monoclinic HfO2 (space group P21/c), In on Hf's site next to Y on Hf's site, charge -1, spin 1/2, about C1 symmetry, nucleus: O with 3 Hf at 2.06 to 2.13 Å, 2.54 Å from the atom with the most spin by r2SCAN on HSE06 geometries (remark: this charge is never the stable one; in a test radical the isotropic part was over 25% off the all-electron value) => a_iso(¹⁷O) -17.6 MHz, ¹⁷O anisotropic HFCC A_aniso (A∥ = A_iso + 2A_aniso) -14.9 MHz